Within HSE06, the neutral barium vacancy (V$_\text{Ba}$) (next to 2 Cu and 10 Ge) in Ba$_2$CuGe$_3$ (space group Fmmm) (24-atom cell) is found to have an average DOS within approximately ±0.4 eV of the Fermi level of 0.331 states/eV per atom.
AcNaPb2S4(100) surface (space group I4/mmm) (d_slab = 8.9 Å) was studied in PBEsol, where its E$_{vac}$ − E$_{CBM}$ equals 3.28 eV.